Simulation summary

PBE+D3 predicts that MgO (ε$_{biax}$ = +2% in the (110) plane, all other strains zero) (remark: doubtful) has a ΔE vs. the undeformed cell of 8.964 meV/atom and a half-trace of the in-plane stress tensor (compression negative) of 7.354 GPa. PET-OMat-S (machine-learned potential) predicts that BeCdSSe [P3m1, #156] has a cell volume per atom of 21 A^3/atom.